First-principles data

Within RPBE, a regular Si-N bond near the interface of nitrided SiO₂ on Si(001) (1.5 Å into the amorphous SiO2 from interface 1, total charge 0, reaction: Si-N + NH3 → Si-NH2 + H-N) (remark: one path at one site in one model; the bonds that change differ from those named; not checked against measurements) is found to have a forward barrier of 0.75 eV, a reverse barrier of 0.30 eV and a reaction energy (final less initial state) of 0.45 eV.